Computed values

F6 Pb1 U1 (space group #225)
functional: r2SCAN+U
electron band mass: 6.60 m_e

La8Zn2Ga (space group C2/m)
functional: DFT (r2SCAN)
unscreened plasma energy of the conduction electrons: 2.35 eV
unscreened plasma energy (minimum over polarisation directions): 2.05 eV
ħω of the lowest plasmon: 10.79 eV
plasmonic quality factor −ε<sub>1</sub>/ε<sub>2</sub> at 633 nm: 0.45
α<sub>s</sub> (opaque sample): 32 %
light transmittance τ<sub>v</sub> of a 10 nm layer: 19 %